DFT results

[PBE+U] AgAuMn2F6 (P-1): maximum site-projected spin moment = 4.670 μ_B
[PBEsol] layered lithium niobite, (11-20) plane strained biaxially by +2% (remark: without LO-TO splitting): highest Γ-point phonon frequency = 689 cm-1
[LDA] scandium monoarsenide (Fm-3m, cubic), with the lattice vectors of ScSb: Poisson's ratio (Hill) = 0.143, longitudinal sound speed in the polycrystalline material = 4.498 km/s, aggregate shear-wave velocity VS = 2.903 km/s, θD from the mean sound velocity = 329.5 K
[PBEsol] WC-type niobium mononitride, (0001) plane strained biaxially by -1% (remark: without LO-TO splitting): highest Γ-point phonon frequency = 559 cm-1
[PBE+D3(BJ)] matlockite-type BaFCl (P4/nmm, tetragonal), (001) plane strained biaxially by +2.4%: strain energy per atom = 4.682 meV per atom, mean in-plane stress σ∥ (positive = tensile) = 1.248 GPa
[PBE] Hf1 Ti1 W4 (F-43m, cubic): density of electronic states g(E) within roughly 0.2 eV on either side of the Fermi level = 0.429 states/eV per atom
[SevenNet-l3i5 (machine-learned potential)] Al1 In6 N7 (C2/m, monoclinic): compression modulus = 143 GPa
[PET-MAD-S 1.6 (machine-learned potential)] Al1 B2 In1 N4 (R3m, rhombohedral): E_f = -0.51 eV atom⁻¹